Simulation summary

reaction Al(Me-amd)Cl* → AlCl* + Me-amd* on Al/Cu-terminated η2-CuAl(001) (axes b < c < a), Me-amd: N,N'-dimethylacetamidinate; harmonic transition-state theory on optB88-vdW//rev-vdW-DF2 (remark: the same calculation in rev-vdW-DF2 missed its lab check on barriers; the saddle has no imaginary mode on a rigid slab); log₁₀ of the forward rate constant kf (s⁻¹) at 200 °C 2.9; log₁₀ of the forward rate constant kf (s⁻¹) at 300 °C 4.9; log₁₀ of the forward rate constant kf (s⁻¹) at 400 °C 6.2; log10 of the site-normalized backward rate constant in s⁻¹ at unit coverages, 300 °C 8.1
substrate-free HfO2 film with a thickness of 2 cation layers, cut parallel to the (111) plane of the polar Pca21 crystal, polar axis along c, 1×2 cell, 1 O²⁻ moved from the negative to the positive face per 90 Å² cell, face polarity as cut; one-shot HSE06 on r2SCAN+rVV10 orbitals and geometries (remark: not checked against measurements; the film left that phase as it relaxed, and what it became depends on the search); slab energy in excess of the bulk crystal divided by the total area of both surfaces 1.054 J/m²; energy measured from that of the bulk P21/c monoclinic structure 810.8 meV per cation; energy change relative to the bare film per pair of surface charges added (negative = favorable) -1.961 eV